Within DFT (PBE), Ta9Mn2Os4 (Cmm2, No. 35) is found to have an energy of formation of -0.2 eV/atom.
Fe5Co6Pt2Ni (P4mm, No. 99) (+3% uniaxial deformation along [110], cell otherwise fixed) was studied in PET-OMat-S (machine-learned potential), where its energy relative to the unstrained cell equals 9.928 meV/atom and its uniaxial stress, positive in tension equals 8.568 GPa.
Within DFT (r2SCAN), a free-standing 2D crystal of Nb2Se3S (under an in-plane biaxial strain of +0.75%) is found to have a work function of 5.8 eV.
Within DFT (r2SCAN), Ge2Si3 (C2/m, No. 12) (-1% biaxial strain parallel to (001)) is found to have a volume of 21 Å³/atom.
MoSeTe (P-6m2, No. 187) (+2.4% biaxial strain parallel to (0001)) was studied in PW91, where its computed band gap equals 0.3 eV.
Ga2PSb (P-4m2, No. 115) (P-4m2 ordered phase, 50% dissimilar pairs) was studied in DFT (r2SCAN), where its energy relative to the P-4m2 order with 33% unlike pairs equals 4.335 meV/atom.
Within DFT (PBE), Sr2TiSnO6 (P4/m, No. 83) is found to have a hole mass (harmonic mean over directions) of 1.143 m_e.
NaTlCr4O8 (Pmmn, No. 59) was studied in PBE+U, where its largest spin moment on one atom equals 2.960 μB.